Computed values

- KLaSn2O6 (space group P4/mmm): MACE-MPA-0 (machine-learned potential) bulk modulus K 148 GPa